DFT results

r2SCAN+D3(BJ)-ATM run on tetragonal InCd2AgS4 (I-42m), biaxially strained by -4.5% in the (001) plane (remark: doubtful) finished: mean electronic dielectric constant ε∞ = 6.110, mean long-wavelength refractive index = 2.472
DFT-r2SCAN run on HfZrSn2O8 (C2) finished: mean electronic dielectric constant ε∞ = 4.617, mean long-wavelength refractive index = 2.149
DFT (LDA) run on tetragonal CdRb2F2Cl2 (I4/mmm) finished: mean electronic dielectric constant ε∞ = 2.707, mean long-wavelength refractive index = 1.645, birefringence (ne − no) = 0.054
r2SCAN+D3(BJ) run on orthorhombic ordered BaS0.2Se0.8 (Immm) finished: mean electronic dielectric constant ε∞ = 4.682, mean long-wavelength refractive index = 2.164
r2SCAN+D4 run on La2TeSeO6F2 (P1) finished: mean electronic dielectric constant ε∞ = 2.964, mean long-wavelength refractive index = 1.722
PBEsol+U run on cubic ZrRaO3 (Pm-3m) finished: mean electronic dielectric constant ε∞ = 5.012, mean long-wavelength refractive index = 2.239, birefringence (ne − no) = 0.000
AK13 run on hexagonal Al5C3N (P6_3mc), biaxially strained by +2% in the (0001) plane finished: mean electronic dielectric constant ε∞ = 6.453, mean long-wavelength refractive index = 2.540
r2SCAN+D4 run on Ca4Si2Se7S (Pm) finished: mean electronic dielectric constant ε∞ = 5.364, mean long-wavelength refractive index = 2.316
DFT-PBEsol run on cubic Bi4Rh4TiHf3 (P-43m) (remark: doubtful) finished: mean electronic dielectric constant ε∞ = 20.76, mean long-wavelength refractive index = 4.556
DFT-r2SCAN run on orthorhombic Mg2Sr2SeS3 (Pmm2) finished: mean electronic dielectric constant ε∞ = 4.607, mean long-wavelength refractive index = 2.146
AK13 run on tetragonal PbHf3O8 (I-42m) finished: mean electronic dielectric constant ε∞ = 5.076, mean long-wavelength refractive index = 2.253, birefringence (ne − no) = -0.136
DFT-PBEsol run on trigonal Al2Ga3InP6 (P3m1) (remark: doubtful) finished: mean electronic dielectric constant ε∞ = 9.831, directionally averaged lattice thermal conductivity κL at room temperature = 31.28 W/(m K), κL (⊥ c, 300 K) = 38.13 W/(m K), lattice thermal conductivity parallel to c (300 K) = 17.59 W/(m K), average κL at room temperature (isotopically pure) = 31.88 W/(m K), mean long-wavelength refractive index = 3.135
DFT-PBEsol run on Na2LaBiS4 (P2/m) finished: mean electronic dielectric constant ε∞ = 6.680, mean long-wavelength refractive index = 2.585
DFT-PBEsol run on cubic KRbCsSb (F-43m) (remark: doubtful) finished: mean electronic dielectric constant ε∞ = 7.659, mean long-wavelength refractive index = 2.768
r2SCAN+D3(BJ) run on monoclinic CdSnGeZnO4 (Pm), [010]–[001] shear strain: +4.5% (remark: doubtful) finished: mean electronic dielectric constant ε∞ = 8.303, mean long-wavelength refractive index = 2.881
r2SCAN+D4 run on Al2S2Se (I41md) finished: mean electronic dielectric constant ε∞ = 4.389, mean long-wavelength refractive index = 2.095, birefringence (ne − no) = -0.042
DFT-r2SCAN run on monoclinic Cs4H4Se3S (Cm) finished: mean electronic dielectric constant ε∞ = 2.806, mean long-wavelength refractive index = 1.675
DFT-r2SCAN run on AuInTe2 (P1), +1.6% biaxial strain in the (001) plane (remark: doubtful) finished: mean electronic dielectric constant ε∞ = 9.663, mean long-wavelength refractive index = 3.109 [experiment: AuInTe2 (chalcopyrite, I-42d): refractive index 3.3 (film, at 650 nm)]
DFT-r2SCAN run on monoclinic HgNaSe (C2/m) finished: mean electronic dielectric constant ε∞ = 5.782, mean long-wavelength refractive index = 2.405
DFT-PBEsol run on rhombohedral ordered In0.2Ga0.8P (R3m) (remark: doubtful) finished: mean electronic dielectric constant ε∞ = 10.89, directionally averaged lattice thermal conductivity κL at room temperature = 39.37 W/(m K), κL (⊥ c, 300 K) = 45.77 W/(m K), lattice thermal conductivity parallel to c (300 K) = 26.58 W/(m K), average κL at room temperature (isotopically pure) = 41.74 W/(m K), mean long-wavelength refractive index = 3.299
DFT-PBEsol run on tetragonal Ca2BaPSb (P4mm) finished: mean electronic dielectric constant ε∞ = 7.328, mean long-wavelength refractive index = 2.707
r2SCAN+D3(BJ)-ATM run on monoclinic calcium metaniobate (C2/m), biaxially strained by -1% in the (001) plane finished: mean electronic dielectric constant ε∞ = 3.966, mean long-wavelength refractive index = 1.991 [experiment: unstrained CaNb2O6 (fersmite, Pbcn): refractive index 2.1 (single crystal, middle principal value)]
DFT-r2SCAN run on rhombohedral TaBiBa2O6 (R-3) finished: mean electronic dielectric constant ε∞ = 5.135, mean long-wavelength refractive index = 2.266, birefringence (ne − no) = -0.022
DFT (LDA) run on trigonal TiCdTeO6 (P312) finished: mean electronic dielectric constant ε∞ = 4.931, mean long-wavelength refractive index = 2.221, birefringence (ne − no) = -0.318